DFT results

crystal & space group & functional & ε$_s$ & lab value \\
\hline
SmPO$_4$ & P2$_1$/c & DFT (r2SCAN) & 11.0 & static permittivity = 11.1 (ceramic, at microwave frequency) \\
tetragonal KN$_3$ & - & revPBE+D3 & 5.6 & static permittivity = 6.9 \\